Calculated properties

r2SCAN0 run on Si4PN3 (C2/m) finished: E_onset (α = 10 μm⁻¹) = 3.160 eV, power reflection coefficient at 589 nm = 21.17 %, real refractive index (589 nm) = 2.700, extinction coefficient at 589 nm = 0.099, real refractive index (193 nm) = 2.549, extinction coefficient at 193 nm = 1.099
HSE06 run on Mg2Cd3STe4 (R3m) finished: lattice constant a = 4.503 Å, c-axis lattice parameter = 55.39 Å, mass per unit volume = 4.753 g cm⁻³, mean nearest-neighbour distance = 2.729 Å, separation of the closest pair of atoms = 2.548 Å
r2SCAN+rVV10 run on Ta-W-Mo compound TaW4Mo (P2_1/m), (001) face, 15.5 Å film finished: average DOS within approximately ±0.2 eV of the Fermi level = 0.491 states/eV per atom
PBEsol run on La2NSeF (C2/m), (110) face, 3.8 Å film (remark: doubtful: the cells may differ in a second way, such as a distortion that only some of them made, so their differences needn't come from the stated change) finished: EA = 1.86 eV
r²SCAN run on scandium hafnium zirconium nitride (ScHf2ZrN4) (P2/m), neutral Hf vacancy (site 1 of 2), 32-atom cell finished: average DOS within approximately ±0.4 eV of the Fermi level = 0.228 states/eV per atom
HSE06 run on ordered Ga0.25Al0.75Sb (Pmm2), Te on the Sb site (next to 3 Al and 1 Ga), 1 in 16 finished: calculated highest occupied to lowest unoccupied eigenvalue gap = 0.000 eV
PBEsol run on vanadium gallium carbide (V6Ga2C) (I4/mmm) finished: E_form = -0.32 eV/atom
r²SCAN run on Y-Pd-Ag-Ga compound Y4PdAg2Ga (R-3m), (10-10) face, 7.2 Å film finished: electron work function = 3.13 eV
AM05 run on Ca2Ga2O5 (Ima2), Ge substituting for O (4-fold site), 1 in 20 finished: total spin magnetic moment of the cell = 2 μ_B, largest on-site spin moment = 0.675 μ_B
r²SCAN run on titanium nickel silicide (Ti2Ni3Si4) (P-3m1) finished: average DOS within approximately ±0.2 eV of the Fermi level = 0.399 states/eV per atom
r²SCAN run on ordered YTe0.5S0.5 (P6_3/mmc), (11-20) face, 8.0 Å film finished: mean nearest-neighbour distance = 2.780 Å, vertical distance between the film's topmost and bottommost nuclei = 6.658 Å, separation of the closest pair of atoms = 2.654 Å
r²SCAN run on barium lanthanum iron oxide (Ba2LaFeO6) (Fm-3m), Sc on the La site, 1 in 4 finished: lattice constant a = 8.306 Å, mean dopant–neighbour distance over the 6 closest atoms = 2.168 Å, atomic volume change ΔΩ/Ω0 = -3.034 %
HSE06 run on potassium tin tribromide (Cmcm) finished: calculated max. energy gap near EF = 2.776 eV, calculated highest occupied to lowest unoccupied eigenvalue gap = 2.776 eV
HSE06 run on WCr (P4/nmm), (001) surface, 18.0 Å film finished: calculated VBM–CBM gap = 0.00 eV
r²SCAN run on Sr-Pd-In compound Sr2PdIn2, (001) slab, about 11 Å thick (on the ordered crystal's own axes) finished: electron work function = 3.11 eV
HISS run on Pd-Ni-Au compound Pd2NiAu (R-3m), (10-10) face, 6.4 Å film finished: magnetization M = 0.41 μB per atom
PBEsol run on cesium beryllium phosphide (Cs4BeP2) (R-3m), (10-10) face, 8.6 Å film finished: γ_surf = 0.29 J/m^2
r²SCAN run on Cd3ZnS4 (Pm), neutral Cd vacancy (site 6 of 6), 32-atom cell, from the pure elements (remark: doubtful: the cells may be in different spin or electronic states, so their differences needn't come from the stated change) finished: formation energy = 4.45 eV
PBEsol run on titanium tungsten aluminum carbide (TiW2AlC2) (P6_3/mmc) finished: average DOS within approximately ±0.4 eV of the Fermi level = 0.418 states/eV per atom
PBEsol run on Au-Cu compound Au2Cu3 (R-3m) finished: lowest zone-center optical phonon frequency (negative if imaginary) = 66.00 cm-1
HSE06 run on Sr-Mg-La-In compound SrMgLaIn (F-43m) finished: average DOS within approximately ±0.2 eV of the Fermi level = 0.522 states/eV per atom, mean magnitude of the group velocity on the Fermi surface = 4.062 10⁵ m/s
BEEF-vdW run on La-Pd-In compound LaPd3In2 (P6_3/mmc), Cd on the In site, 6.25% Cd finished: average DOS within approximately ±0.4 eV of the Fermi level = 0.530 states/eV per atom
r2SCAN+rVV10 run on Pd4NiCuSn2 (Pmmm) finished: average DOS within approximately ±0.4 eV of the Fermi level = 0.376 states/eV per atom
SevenNet-0 (machine-learned potential) run on Bi2Ti2O7 (C2/m) (remark: without LO-TO splitting) finished: highest-frequency Γ mode without LO–TO splitting = 771 cm-1
optB88-vdW run on rock-salt ScN (Fm-3m), Nb substituting for Sc, 1 in 16 (remark: doubtful: it includes the strain energy of another functional's geometry) finished: substitutional energy = 1.31 eV
HSE06 run on lanthanum scandium oxide (La3ScO6) (Cmc2_1) finished: lattice constant a = 9.425 Å, unit-cell edge length b = 11.83 Å, c-axis lattice parameter = 5.811 Å
r2SCAN+SOC run on Sc-Pt-Ga compound Sc3Pt2Ga3 (P-62m) finished: volume per atom = 18.2 Å^3/atom
r2SCAN+SOC run on Ti2WAl (Fm-3m), (110) surface, 11.1 Å film finished: electron work function = 4.53 eV
r²SCAN run on KMgSbBr5Cl (P1) finished: calculated VBM–CBM gap = 3.35 eV
r2SCAN+SOC run on PtNi3Al4 (I4/mmm) finished: average DOS within approximately ±0.4 eV of the Fermi level = 0.416 states/eV per atom
HSE06 run on Ni3GeSi (P-6m2), (11-20) face, 7.6 Å film (remark: doubtful: it includes the strain energy of another functional's geometry) finished: γ_surf = 1.68 J/m^2
rev-vdW-DF2 run on Sc2TeSeCl2 (C2/c) finished: volume per atom = 26.5 Å^3/atom